Ni₃Cs₄F₁₀ in Cmce by r2SCAN+U → conduction-band density-of-states effective mass 16 m_0, effective density of states for electrons at T = 300 K 1.6e+21 per cm³, energy of the next same-spin conduction band above the lowest conduction band 0.00 eV, hole effective mass 38 m_0, m_h* (DOS) 12 m_0, effective density of states in the valence band at 300 K 1e+21 per cm³
C17H13BrO2Se in P-1 by r2SCAN+rVV10 → conduction-band density-of-states effective mass 2.0 m_0, effective density of states for electrons at T = 300 K 6.9e+19 per cm³, energy separation to the next conduction band 0.07 eV, hole effective mass 7.3 m_0, m_h* (DOS) 8.1 m_0, effective density of states in the valence band at 300 K 5.8e+20 per cm³
HoMo2SbO9 in C2/c by r²SCAN → conduction-band density-of-states effective mass 3.3 m_0, effective density of states for electrons at T = 300 K 1.5e+20 per cm³, energy separation to the next conduction band 0.03 eV, hole effective mass 13 m_0, m_h* (DOS) 8.8 m_0, effective density of states in the valence band at 300 K 6.5e+20 per cm³
Sn₂SrRa₃O₆ in P3̄m1 by r²SCAN → conduction-band density-of-states effective mass 1.2 m_0, effective density of states for electrons at T = 300 K 3.1e+19 per cm³, energy separation to the next conduction band 1.85 eV, hole effective mass 1.1 m_0, m_h* (DOS) 1.2 m_0, effective density of states in the valence band at 300 K 3.4e+19 per cm³
4H-AlN in P63mc by r²SCAN → conduction-band density-of-states effective mass 0.94 m_0, effective density of states for electrons at T = 300 K 2.3e+19 per cm³, energy separation to the next conduction band 0.61 eV, hole effective mass 1.4 m_0, m_h* (DOS) 2.3 m_0, effective density of states in the valence band at 300 K 8.5e+19 per cm³
KYRuH6 in F-43m by r²SCAN → conduction-band density-of-states effective mass 1.6 m_0, effective density of states for electrons at T = 300 K 5.3e+19 per cm³, energy separation to the next conduction band 0.73 eV, hole effective mass 33 m_0, m_h* (DOS) 38 m_0, effective density of states in the valence band at 300 K 5.8e+21 per cm³
FeCs₅O₄ in P2₁/c by r2SCAN+U+rVV10 → conduction-band density-of-states effective mass 0.54 m_0, effective density of states for electrons at T = 300 K 9.8e+18 per cm³, energy of the next same-spin conduction band above the lowest conduction band 0.20 eV, m_h* (DOS) 18 m_0, effective density of states in the valence band at 300 K 2e+21 per cm³, separation of the two highest valence bands in the VBM spin channel 0.00 eV
Ni₄BaO₈ in R3̄m by r2SCAN+U → conduction-band density-of-states effective mass 8.6 m_0, effective density of states for electrons at T = 300 K 6.3e+20 per cm³, energy of the next same-spin conduction band above the lowest conduction band 0.00 eV, hole effective mass 4.0 m_0, m_h* (DOS) 5.9 m_0, effective density of states in the valence band at 300 K 3.6e+20 per cm³
vanadyl trifluoride (VOF₃) in P2₁/c by r2SCAN+rVV10 → conduction-band density-of-states effective mass 16 m_0, effective density of states for electrons at T = 300 K 1.6e+21 per cm³, energy separation to the next conduction band 0.00 eV, hole effective mass 12 m_0, m_h* (DOS) 13 m_0, effective density of states in the valence band at 300 K 1.1e+21 per cm³
Ag₃TlNa₂Br₆ in C2/m by r2SCAN+rVV10 → conduction-band density-of-states effective mass 1.0 m_0, effective density of states for electrons at T = 300 K 2.6e+19 per cm³, energy separation to the next conduction band 0.64 eV, hole effective mass 0.57 m_0, m_h* (DOS) 1.3 m_0, effective density of states in the valence band at 300 K 3.9e+19 per cm³
Mo₂PaSrO₈ in I4̄ by r2SCAN+U → conduction-band density-of-states effective mass 8.8 m_0, effective density of states for electrons at T = 300 K 6.5e+20 per cm³, energy of the next same-spin conduction band above the lowest conduction band 0.23 eV, ΔE from CBM to opposite-spin CBM 0.33 eV, hole effective mass 5.1 m_0, m_h* (DOS) 8.3 m_0
C₁₂H₁₀N₂O in Pc by r2SCAN+rVV10 → conduction-band density-of-states effective mass 3.0 m_0, effective density of states for electrons at T = 300 K 1.3e+20 per cm³, energy separation to the next conduction band 0.00 eV, hole effective mass 2.4 m_0, m_h* (DOS) 2.8 m_0, effective density of states in the valence band at 300 K 1.2e+20 per cm³
Pu₂BiRb₃Se₆ in C2/m by r2SCAN+rVV10 → conduction-band density-of-states effective mass 18 m_0, effective density of states for electrons at T = 300 K 1.8e+21 per cm³, energy of the next same-spin conduction band above the lowest conduction band 0.00 eV, m_h* (DOS) 19 m_0, effective density of states in the valence band at 300 K 2.1e+21 per cm³, separation of the two highest valence bands in the VBM spin channel 0.00 eV
vanadium dioxide (VO₂) in P1̄ by r2SCAN+U → conduction-band density-of-states effective mass 8.1 m_0, effective density of states for electrons at T = 300 K 5.8e+20 per cm³, energy of the next same-spin conduction band above the lowest conduction band 0.15 eV, hole effective mass 9.7 m_0, m_h* (DOS) 11 m_0, effective density of states in the valence band at 300 K 9.3e+20 per cm³
Li₃FrCl₄ in Cmcm by r²SCAN → conduction-band density-of-states effective mass 0.43 m_0, effective density of states for electrons at T = 300 K 7e+18 per cm³, energy separation to the next conduction band 0.41 eV, hole effective mass 1.6 m_0, m_h* (DOS) 6.1 m_0, effective density of states in the valence band at 300 K 3.8e+20 per cm³
ordered Cs₀.₅Na₀.₅FeBr₄ in P1̄ by r2SCAN+U+rVV10 → conduction-band density-of-states effective mass 26 m_0, effective density of states for electrons at T = 300 K 3.4e+21 per cm³, energy of the next same-spin conduction band above the lowest conduction band 0.00 eV, hole effective mass 4.6 m_0, m_h* (DOS) 4.5 m_0, effective density of states in the valence band at 300 K 2.4e+20 per cm³
Sr5(PO4)3F in P63/m by r²SCAN → conduction-band density-of-states effective mass 0.49 m_0, effective density of states for electrons at T = 300 K 8.6e+18 per cm³, energy separation to the next conduction band 1.15 eV, hole effective mass 12 m_0, m_h* (DOS) 13 m_0, effective density of states in the valence band at 300 K 1.2e+21 per cm³
LiNi6O6F in I4/mmm by r2SCAN+U → conduction-band density-of-states effective mass 1.7 m_0, effective density of states for electrons at T = 300 K 5.4e+19 per cm³, energy of the next same-spin conduction band above the lowest conduction band 0.01 eV, hole effective mass 1.1 m_0, m_h* (DOS) 2.2 m_0, effective density of states in the valence band at 300 K 8.1e+19 per cm³
Ba2MgRe2N6 in R-3m by r²SCAN → conduction-band density-of-states effective mass 2.1 m_0, effective density of states for electrons at T = 300 K 7.4e+19 per cm³, energy separation to the next conduction band 0.81 eV, hole effective mass 1.4 m_0, m_h* (DOS) 1.7 m_0, effective density of states in the valence band at 300 K 5.5e+19 per cm³
lutetium(III) oxide (Lu₂O₃) in Ia3̄ by r²SCAN → conduction-band density-of-states effective mass 0.44 m_0, effective density of states for electrons at T = 300 K 7.4e+18 per cm³, energy separation to the next conduction band 0.92 eV, hole effective mass 3.7 m_0, m_h* (DOS) 6.6 m_0, effective density of states in the valence band at 300 K 4.3e+20 per cm³
Au₃K₅Rb₂O₂ in I4/mmm by r²SCAN → conduction-band density-of-states effective mass 1.7 m_0, effective density of states for electrons at T = 300 K 5.8e+19 per cm³, energy separation to the next conduction band 0.21 eV, hole effective mass 2.3 m_0, m_h* (DOS) 7.8 m_0, effective density of states in the valence band at 300 K 5.5e+20 per cm³
CuZnF4 in Cmmm by r²SCAN → conduction-band density-of-states effective mass 3.9 m_0, effective density of states for electrons at T = 300 K 1.9e+20 per cm³, energy of the next same-spin conduction band above the lowest conduction band 3.57 eV, hole effective mass 5.6 m_0, m_h* (DOS) 14 m_0, effective density of states in the valence band at 300 K 1.3e+21 per cm³
NaCsS in P4/nmm by r2SCAN+rVV10 → conduction-band density-of-states effective mass 0.87 m_0, effective density of states for electrons at T = 300 K 2e+19 per cm³, energy separation to the next conduction band 0.19 eV, hole effective mass 2.1 m_0, m_h* (DOS) 3.3 m_0, effective density of states in the valence band at 300 K 1.5e+20 per cm³
UInBa₂S₆ in P2₁/c by r2SCAN+rVV10 → conduction-band density-of-states effective mass 3.3 m_0, effective density of states for electrons at T = 300 K 1.5e+20 per cm³, energy of the next same-spin conduction band above the lowest conduction band 0.10 eV, m_h* (DOS) 26 m_0, effective density of states in the valence band at 300 K 3.3e+21 per cm³, separation of the two highest valence bands in the VBM spin channel 0.38 eV